dichromium trisulfide [Pnma, No. 62]
functional: r²SCAN+rVV10
magnetic moment: 0.00 Bohr magnetons per atom

vanadium difluoride [P-31m, No. 162]
functional: r²SCAN+rVV10
remark: the magnetic order is undecided
magnetic moment: 0.33 Bohr magnetons per atom

1T-TaS2 [P-3m1]
functional: r²SCAN+rVV10
magnetic moment: 0.00 Bohr magnetons per atom

Bi2OCl3F [P-1, No. 2]
functional: DFT (r2SCAN)
magnetic moment: 0.00 Bohr magnetons per atom

LaAu [Pm-3m, No. 221]
functional: DFT (PBE)
magnetic moment: 0.00 Bohr magnetons per atom

KNaSO4 [I-4, No. 82]
functional: DFT (r2SCAN)
magnetic moment: 0.00 Bohr magnetons per atom

LuRuSi [Pnma, No. 62]
functional: DFT (PBE)
magnetic moment: 0.00 Bohr magnetons per atom

Fe(OH)Cl2·H2O [P1, No. 1]
functional: DFT (r2SCAN)
magnetic moment: 0.00 Bohr magnetons per atom

La2Ni2O5 [Pbam, No. 55]
functional: r²SCAN+U
magnetic moment: 0.00 Bohr magnetons per atom

Si2H5Cl3 [P-1, No. 2]
functional: r²SCAN+D4
magnetic moment: 0.00 Bohr magnetons per atom

LaPtGe [Amm2, No. 38]
functional: DFT (r2SCAN)
magnetic moment: 0.00 Bohr magnetons per atom

VTcI6 [P2_1/m, No. 11]
functional: r²SCAN+rVV10
magnetic moment: 0.00 Bohr magnetons per atom

Mn3RhO6 [P1, No. 1]
functional: r²SCAN+U
magnetic moment: 1.20 Bohr magnetons per atom

calcium hexafluoroplumbate(IV) [Cmcm, No. 63]
functional: hybrid DFT (HSE06)
magnetic moment: 0.00 Bohr magnetons per atom

Ni2O3 [Fddd]
functional: r²SCAN+U
magnetic moment: 0.00 Bohr magnetons per atom

WPO4 [Amm2, No. 38]
functional: DFT (r2SCAN)
magnetic moment: 0.00 Bohr magnetons per atom

tin monotelluride [Pnma, No. 62]
functional: rev-vdW-DF2
magnetic moment: 0.00 Bohr magnetons per atom

RbMnS2 [C2/c, No. 15]
functional: DFT (r2SCAN)
magnetic moment: 0.00 Bohr magnetons per atom

RbFeSe2 [C2/c, No. 15]
functional: r²SCAN+rVV10
magnetic moment: 0.00 Bohr magnetons per atom

Rb2KAu2Cl [P-3m1, No. 164]
functional: DFT (r2SCAN)
magnetic moment: 0.00 Bohr magnetons per atom

Li2FeAlO4 [P2/m]
functional: r²SCAN+U
magnetic moment: 0.00 Bohr magnetons per atom

ordered CaBr0.5Cl1.5 [P4_2nm, No. 102]
functional: r²SCAN+rVV10
magnetic moment: 0.00 Bohr magnetons per atom

K2BaMnS4 [I-42m, No. 121]
functional: DFT (PBE)
magnetic moment: 0.00 Bohr magnetons per atom

Cs4CuNiS4 [I222, No. 23]
functional: DFT (r2SCAN)
magnetic moment: 0.00 Bohr magnetons per atom

(PCl4)(ClO4) [I-4]
functional: r²SCAN+D4
magnetic moment: 0.00 Bohr magnetons per atom

La2MgSnO6 [R-3, No. 148]
functional: r²SCANh
magnetic moment: 0.00 Bohr magnetons per atom

K3Ba3CrAs4 [P6_3mc, No. 186]
functional: DFT (r2SCAN)
magnetic moment: 0.27 Bohr magnetons per atom

RbNiAlF7 [P4mm, No. 99]
functional: DFT (r2SCAN)
magnetic moment: 0.10 Bohr magnetons per atom

CsCr2Cl6 [Cm]
functional: r²SCAN+U
magnetic moment: 0.00 Bohr magnetons per atom

tungstic oxide [R3, No. 146]
functional: r²SCAN+D4
magnetic moment: 0.00 Bohr magnetons per atom

dilithium metasilicate [Cmc2_1, No. 36]
functional: DFT (PBE)
magnetic moment: 0.00 Bohr magnetons per atom

half-Heusler ZrNiPb
functional: DFT (r2SCAN)
magnetic moment: 0.00 Bohr magnetons per atom